Simulation summary

clean Si(001)-2x1, Sb top layer, neutral As atom on Si's site, surface supercell of 2.36 nm² by rev-vdW-DF2//r²SCAN+rVV10 (remark: r2SCAN+rVV10 missed its lab check) => segregation energy from the ninth atomic layer to the second atomic layer (negative if favourable) -0.09 eV, segregation energy from the ninth atomic layer to the third atomic layer (between the dimer rows) (negative if favourable) 0.09 eV, segregation energy from the ninth atomic layer to the fourth atomic layer (between the dimer rows) (negative if favourable) 0.07 eV, segregation energy from the ninth atomic layer to the fourth atomic layer (under a dimer row) (negative if favourable) 0.00 eV, segregation energy from the ninth atomic layer to the sixth atomic layer (negative if favourable) -0.01 eV
clean Si(001)-2×1, with its top layer of Sb, neutral In atom on Si's site, 2.36 nm² cell by RPBE//r²SCAN+rVV10 (remark: r2SCAN+rVV10 missed its lab check) => segregation energy from the ninth atomic layer to the second atomic layer (negative if favourable) -0.84 eV, segregation energy from the ninth atomic layer to the third atomic layer (between the dimer rows) (negative if favourable) -0.55 eV, segregation energy from the ninth atomic layer to the fourth atomic layer (between the dimer rows) (negative if favourable) -0.37 eV, segregation energy from the ninth atomic layer to the fourth atomic layer (under a dimer row) (negative if favourable) 0.15 eV, segregation energy from the ninth atomic layer to the sixth atomic layer (negative if favourable) -0.04 eV
clean Si(001)-2x1, Sb top layer, neutral Ga atom on Si's site, surface supercell of 2.36 nm² by r²SCAN+rVV10 (remark: this method missed its lab check) => segregation energy from the ninth atomic layer to the second atomic layer (negative if favourable) -0.34 eV, segregation energy from the ninth atomic layer to the third atomic layer (between the dimer rows) (negative if favourable) -0.22 eV, segregation energy from the ninth atomic layer to the fourth atomic layer (between the dimer rows) (negative if favourable) -0.13 eV, segregation energy from the ninth atomic layer to the fourth atomic layer (under a dimer row) (negative if favourable) 0.07 eV, segregation energy from the ninth atomic layer to the sixth atomic layer (negative if favourable) -0.02 eV
clean Si(001)-2×1, with its top layer of Sb, neutral Sb atom on Si's site, 2.36 nm² cell by HSE06-D3(BJ)//r²SCAN+rVV10 (remark: r2SCAN+rVV10 missed its lab check; its electronic state is in doubt) => segregation energy from the ninth atomic layer to the second atomic layer (negative if favourable) -0.17 eV, segregation energy from the ninth atomic layer to the third atomic layer (between the dimer rows) (negative if favourable) -0.02 eV, segregation energy from the ninth atomic layer to the fourth atomic layer (between the dimer rows) (negative if favourable) -0.05 eV, segregation energy from the ninth atomic layer to the fourth atomic layer (under a dimer row) (negative if favourable) 0.09 eV, segregation energy from the ninth atomic layer to the sixth atomic layer (negative if favourable) -0.01 eV